Task: estimate the transition-state theory with Eckart tunneling on ωB97M-V//ωB97X-D3(BJ) result for the homogeneous gas-phase protolytic reaction between Ta(CH3O)2(OH)3 and H2O producing Ta(CH3O)(OH)4 and CH3OH (remark: this method missed its lab check on rates; overstated, as the saddle lies below the reactants).
Answer: log10 of the reaction probability per collision (100 °C, high-pressure limit) -4.0, log10 of the reaction probability per collision (200 °C, high-pressure limit) -4.1, log10 of the reaction probability per collision (300 °C, high-pressure limit) -4.2 and log10 of the reaction probability per collision (400 °C, high-pressure limit) -4.2

Task: estimate the harmonic transition-state theory on optB88-vdW//rev-vdW-DF2 result for Rh(acac)(CO)2(ads) → Rh(CO)2(ads) + acac(ads) on Rh(111) at a precoverage of 11.4 Al nm⁻² (1.57 nm² cell, acac: acetylacetonate) (remark: the same calculation in rev-vdW-DF2 missed its lab check on clean surfaces' barriers; the layer has a lower arrangement that the search missed; the barrier may be far too high, as the path may not begin at the reactant's lowest pose; the surface itself rearranges; the layer rearranges into a higher form than its reference, and a lower one may exist; the search may have missed a lower arrangement of the layer; may be too fast, as any rise to the separated fragments isn't counted).
Answer: log10 of the reaction probability per collision from the gas (300 °C) 0.0